When rhombohedral Hg₂Zn₃S₂Se₃ (R3m) is calculated with r2SCAN, the lowest optical phonon at the zone centre (negative if imaginary) is 18.42 cm⁻¹.